Computed values

We ran r²SCAN on HfSi2 (P6222) (on the lattice of TiSi2) and found that its electronic density of states near the Fermi level (within about 0.2 eV) is 0.291 states/eV per atom.